According to RPBE on r²SCAN geometries, a copper substitutional on niobium in NbSi2 (niobium disilicide) (P6_222) (remark: not checked against measurements) has a solution energy (against bulk Cu and bulk Nb) of 3.19 eV.
According to r²SCAN+rVV10 on rescaled r²SCAN geometries, B trapped at a vacancy of N in Ta2N (P-31m) (the lowest of the inequivalent N sites, B next to 6 Ta, including the vacancy's formation, B taken from B2H6 with release of H2, removed N referred to the pure element) (remark: not checked against measurements) has a solution energy (without zero-point energy) of 1.45 eV and a solution energy (with zero-point energy from r2SCAN) of 1.15 eV.
According to r2SCAN, an extra Bi atom in amorphous Ni50Zr50 (relaxed from the largest voids, mean over sites) (remark: not checked against measurements; a learned potential made the glass) has a solution energy (against bulk Bi) of 0.25 eV and a solution energy at the easiest hop's saddle (against bulk Bi) of 1.47 eV.
According to r2SCAN, the bound B–vacancy pair, with the vacancy on the Al site, in Mo3Al (Pm-3n) (B adjacent to 12 Mo, counting the cost of creating the vacancy, α-rhombohedral boron as B source, pure Al as sink for the removed atom) (remark: not checked against measurements) has a solution energy (without zero-point energy) of 1.87 eV.
At the RPBE on r²SCAN geometries level, an iridium substitutional on silicon in Ti5Si3 (pentatitanium trisilicide) (P6_3/mcm) (chemical potentials bounded by the elemental phases or spontaneous vacancy formation, competing compounds not considered) (remark: not checked against measurements) shows a solution energy (Ti-rich, Ir from bulk Ir) of -1.27 eV and a solution energy (Si-rich, Ir from bulk Ir) of 0.74 eV.
At the r2SCAN level, a platinum substitutional on ruthenium in Ru2Al3 (I4/mmm) (remark: not checked against measurements) shows a solution energy (against bulk Pt and bulk Ru) of -0.92 eV.
According to optB86b-vdW on r²SCAN geometries, Al on Ta's site in TaN (P-62m) (the lowest of the inequivalent sites, rich limits set by the pure elements or spontaneous vacancies, ignoring other compounds) (remark: not checked against measurements; may not be converged with the cell's size) has a solution energy (Ta-rich, Al from bulk Al) of 1.31 eV and a solution energy (N-rich, Al from bulk Al) of -1.38 eV.
According to optB86b-vdW on r²SCAN geometries, an antimony substitutional on scandium in ScAl (Pm-3m) (chemical potentials bounded by the elemental phases or spontaneous vacancy formation, competing compounds not considered) (remark: not checked against measurements; may not be converged with the cell's size) has a solution energy (Sc-rich, Sb from bulk Sb) of 1.82 eV and a solution energy (Al-rich, Sb from bulk Sb) of 0.86 eV.